Computed values

At the DD-r²SCANH with spin-orbit coupling level, chalcopyrite AgAlS<sub>2</sub> (I-42d, No. 122) shows an excess of the least direct gap over the band gap by DD-r2SCANH of 0.00 eV.
At the GGA-PBEsol level, La<sub>11</sub>Rh<sub>4</sub>In<sub>9</sub> intermetallic (Cmmm, No. 65) (face: (1 1 0)) shows a surface energy of the lowest termination of (110) of 0.76 J/m² and a work function of the lowest termination of (110) of 2.87 eV.
At the r²SCAN level, the (111) surface of Ir2MnGa (Fm-3m) shows a work function of 4.87 eV.
At the r²SCAN+D4 level, niobium telluride (Nb<sub>2</sub>Te) (C2/m, No. 12) shows a bulk modulus of 48 GPa.
According to r²SCANh, Ge15 O48 Sr16 Zr1 (Fm-3m, No. 225) has a formation energy of -2.52 eV/atom.
According to r²SCAN, Mg<sub>6</sub>Ag<sub>3</sub>Cd intermetallic (P2<sub>1</sub>/m, No. 11) has a bulk modulus of 58 GPa.
At the r²SCAN+rVV10 level, lithium molybdenum sulfide (Li<sub>2</sub>Mo<sub>3</sub>S<sub>4</sub>) (P1, No. 1) shows a magnetic moment of 0.00 μB/atom.
At the r²SCAN level, scandium vanadium tungsten oxide (Sc<sub>8</sub>V<sub>7</sub>WO<sub>32</sub>) (P1, No. 1) (remark: the magnetic order is undecided) shows a magnetic moment of 0.00 μB/atom.
At the r²SCAN level, scandium copper antimonide (Sc<sub>5</sub>Cu<sub>2</sub>Sb) (I4/mcm, No. 140) shows an energy of the cheapest swap of two unlike atoms of 0.92 eV.
According to r²SCAN, titanium telluride (TiTe) (P6<sub>3</sub>/mmc, No. 194) (remark: the magnetic order is undecided) has a largest atomic moment of 1.33 μB, a magnetisation of 0.00 T and a size of the spin polarisation at Fermi level of 0.00 %.
According to derived from a search for surface states (r²SCAN), CuBS2 (I-42d) has a share of the crystal's semilocal gap that the face keeps of 81 %.
At the r²SCAN with independent particles and HSE06's gap, at long wavelengths level, mercury cadmium tin sulfide (Hg<sub>3</sub>Cd<sub>8</sub>SnS<sub>12</sub>) (P1, No. 1) (gap: HSE06, wavelength: 589, thickness: 500) shows a long-wave refractive index by independent particles of 2.52 and a long-wave birefringence by independent particles of 0.060.